Computed values

Task: estimate the r2SCAN+rVV10 result for the (1 1 0) surface plane of orthorhombic Cl3IPdRb2 (space group Amm2) (4.1 Å film).
Answer: ionization energy 5.84 eV